First-principles data

1. CrFeIr2 (space group P4/mmm): DFT (r2SCAN) calculated electronic band gap Eg with SOC included 0.00 eV